Simulation summary

orthorhombic LaNb2O6 in No. 62, double counting: following, bands: pbesol, kelvin: 600 / PBEsol+DMFT at 600 K, paramagnetic / charge gap of the paramagnetic DMFT solution 0.0 eV / effective mass enhancement from dynamical mean-field theory 1.30 / linear specific-heat coefficient γ (DMFT, per f.u.) 10.2 mJ/(mol K²) / DMFT long-time local moment along one axis in the paramagnetic state, maximum over sites 0.20 μ_B / max. local √⟨m_z²⟩ (DMFT) 1.41 μ_B
triclinic CsFe3Ti3F22 in No. 1 / r²SCAN+U / E_form -3.1 eV atom⁻¹
triclinic LaRuSiO5 in No. 2 / r²SCAN / calculated smallest direct band-gap energy E_g,dir 0.17 eV
Co5SiP2 in P3 / r²SCAN+rVV10 / ρ 7.32 g/cm³ / decomposition energy (negative if stable) 65 meV atom⁻¹ / cohesive energy E_c 5.02 eV atom⁻¹ / electronic density of states at the Fermi level N(E_F) 0.38 per eV per atom
BiAuO(SO4) in P21/c / r²SCAN+rVV10 / volume per atom 15 Å³/atom
triclinic LiAl(CO3)2·10H2O in No. 2 / r²SCAN+rVV10 / ρ 1.92 g/cm³ / decomposition energy (negative if stable) 14 meV atom⁻¹ / cohesive energy E_c 4.15 eV atom⁻¹
triclinic Mo3Te5 in No. 2 / r²SCAN+rVV10 / E_form -0.3 eV atom⁻¹
orthorhombic CaRuSb2Te6 in No. 26 / r²SCAN+rVV10 / ρ 6.38 g/cm³ / decomposition energy (negative if stable) 91 meV atom⁻¹ / cohesive energy E_c 3.43 eV atom⁻¹ / electronic density of states at the Fermi level N(E_F) 0.07 per eV per atom
VPd2Cu in Pmmm, double counting: fixed, bands: pbesol, kelvin: 600 / PBEsol+DMFT at 600 K with a fixed double counting / smaller of the magnetic-ion shares of the valence and conduction band edge states in DMFT, taken as 0 when no gap exists or a wide band sets it 0.00 %
monoclinic TeO2 in No. 11 / HSE06 / calculated bandgap 3.6 eV [measured: TeO2 (α, P41212): optical gap 3.75 eV]
monoclinic Ti2OsO6 in No. 14 / r²SCAN+U / energy of the lowest non-ferromagnetic order relative to the ferromagnetic state -135 meV per magnetic atom
In2CrO3 in P-3 / r²SCAN+U / volume per atom 14 Å³/atom
orthorhombic CoBr2(101) surface in No. 58 / r²SCAN+rVV10 / surface formation energy 0.3 J/m^2
cubic CsH in No. 221 / r²SCAN+rVV10 / total magnetic moment per atom 0.0 μB per atom
rhombohedral Ru3B4 in No. 166 / r²SCAN / E_form -0.3 eV atom⁻¹
Ru15O32 in Fmmm / r²SCAN / site magnetic moment (max.) 0.90 μ_B / saturation magnetisation μ_0M_s 0.02 T / modulus of the electron spin polarization P(E_F) 9 %